full-Heusler Co$_2$TiGa, substrate: Fe(001); DFT (r2SCAN); misfit strain for the best simple lattice match to Fe(001): 1.5 %; in-plane strain for the best match to the Fe(001) substrate without symmetry breaking: 1.5 %; ε$_{misfit}$ for the best simple lattice match to Fe(001) without symmetry breaking: 1.5 %; minimum matching area on Fe(001) within 2% lattice mismatch: 16 Å²